First-principles data

the reaction of adsorbed N,N'-dimethylacetamidinate with adsorbed CH3OH to give adsorbed N,N'-dimethylacetamidine and adsorbed CH3O on Ru(10-15) (HMe-amd: N,N'-dimethylacetamidine, Me-amd: N,N'-dimethylacetamidinate) was studied in r2SCAN+rVV10//rev-vdW-DF2 (remark: not checked against measurements), where its reaction energy (each species adsorbed separately) equals -0.39 eV. the reaction TaBr* → Ta* + Br* on N-terminated ε-TaN(10-11) was studied in RPBE//rev-vdW-DF2 (remark: this method puts whole depositions too far uphill), where its reaction energy (each species adsorbed separately) equals 0.69 eV.